{"formula": "wz-GaN with a cation-site Sc concentration of 41.7%", "case": "(0001) film, 0% biaxial strain, one Ga28Sc20N48 SQS, single-domain", "xc": "r2SCAN+rVV10", "electronic (clamped-ion) part of the piezoelectric coefficient e33 [C m⁻²]": -0.86, "ion-relaxation contribution to e33 [C m⁻²]": 2.85, "C33 at fixed internal atomic coordinates [GPa]": 336}
{"formula": "wz-Ga0.75Sc0.25N with a cation-site Al concentration of 8.33%", "case": "0 GPa, Ga32Sc12Al4N48 quasirandom supercell, single configuration, one polar domain", "xc": "r2SCAN+rVV10", "electronic (clamped-ion) part of the piezoelectric coefficient e33 [C m⁻²]": -0.84, "ion-relaxation contribution to e33 [C m⁻²]": 2.45, "C33 at fixed internal atomic coordinates [GPa]": 384}
{"formula": "Hf0.5Zr0.5O2, polar orthorhombic phase (Pca21)", "case": "one Hf16Zr16O64 quasi-random supercell as a single-domain (101) film, equibiaxial strain of -2%, Voigt axes set with 1 on the long axis and 3 on the polarization vector counted from the fluorite structure", "xc": "r2SCAN+rVV10", "electronic (clamped-ion) part of the piezoelectric coefficient e33 [C m⁻²]": 0.65, "ion-relaxation contribution to e33 [C m⁻²]": -2.47, "C33 at fixed internal atomic coordinates [GPa]": 452}
{"formula": "La/Nb co-substituted Pca2₁ HfO2 (La on 6.25% of cation sites, Nb on 6.25% of cation sites)", "case": "at zero stress, single quasirandom Hf28La2Nb2O64 supercell without domain walls, tensor axes: 1 long axis, 3 along P (P = 0 in fluorite)", "xc": "r2SCAN+rVV10", "electronic (clamped-ion) part of the piezoelectric coefficient e33 [C m⁻²]": 0.63, "ion-relaxation contribution to e33 [C m⁻²]": -2.25, "C33 at fixed internal atomic coordinates [GPa]": 441}